First-principles data

monoclinic V2Ni8Ir intermetallic [#12] by DFT (r2SCAN) → net moment 0.00 μB/atom